compound; space group; case; functional; result
iron nickel germanide (FeNiGe2); Pmn2_1, no. 31; -; PET-OMat-S (machine-learned potential); "GH 64.91 GPa; modulus of elasticity (Hill average) 168.3 GPa; ν (Hill average) 0.297; isotropic aggregate VP 5.287 km/s; speed of sound (shear waves, polycrystal) 2.842 km/s; elastic-constant Debye temperature TD 397.6 K"
TiVGe2Si2(110) surface; F222, no. 22; d_slab = 6.2 Å; PET-MAD-S 1.6 (machine-learned potential); surface energy σ 1.73 J/m^2